Computed values

Compound  Space group  Case  Functional  Result  experiment
Te8S  No. 5  -  DFT (r2SCAN)  G-modulus 9 GPa; Young's modulus (Y) 23 GPa  -
Ti6ON  No. 163  -  DFT (r2SCAN)  G-modulus 102 GPa; Young's modulus (Y) 255 GPa  -
Re4MoN3  No. 194  -  DFT (r2SCAN)  bulk modulus B0 410 GPa  -
NbV3O20P4  No. 6  -  r2SCAN+U  ρ_calc 3.37 g/cm^3; formation energy with respect to competing phases 14 meV atom⁻¹  -
Hf7SiO16  F-43m  -  DFT (r2SCAN)  volume per atom 11 Å^3/atom  -
niobium tetraiodide  No. 36  -  r2SCAN+D4  ρ_calc 5.30 g/cm^3; formation energy with respect to competing phases 6 meV atom⁻¹  density 5.6 g/cm³ (orthorhombic, 298 K)
AgMn4O8  Cm  temperature: 300  Boltzmann equation in the hybrid HSE06  mean fractional phonon linewidth ⟨Γ/ω⟩ at T = 300 K from HSE06 2.1 %; coherence fraction κC/κL at 300 K (HSE06, BTE) 2.06 %  -
Ag2LiAsTeS3  No. 31  -  DFT (r2SCAN)  G-modulus 12 GPa; Young's modulus (Y) 32 GPa  -